m-HfO2, interstitial Ti atom (Ti(i)) | r²SCAN (remark: the spin is unsure; a lower state may be missing) | local moment on the Ti atom (charge +1, in its PAW sphere): 0.64 μB | local moment on the Ti atom (charge -1, in its PAW sphere): 0.41 μB